* monoclinic GaAl₂As₂P (Cm): PBEsol longitudinal speed of sound in a polycrystal 5.894 km/s, transverse speed of sound in a polycrystal 3.343 km/s, elastic Debye temperature 395.3 K
* monoclinic Ti₂TaMoNb₂C₆ (C2): PBEsol (remark: doubtful: it relaxed to a cell whose proportions differ from the given one's by over 8%) longitudinal speed of sound in a polycrystal 8.516 km/s, transverse speed of sound in a polycrystal 5.111 km/s, elastic Debye temperature 769.1 K
* monoclinic Sr₂MnCdO₂Se₂ (Cm): PBEsol longitudinal speed of sound in a polycrystal 4.213 km/s, transverse speed of sound in a polycrystal 2.201 km/s, elastic Debye temperature 264.1 K
* cubic CuSn₂ (Fm-3m): PET-OMAD-S (machine-learned potential) longitudinal speed of sound in a polycrystal 3.498 km/s, transverse speed of sound in a polycrystal 1.455 km/s, elastic Debye temperature 175.7 K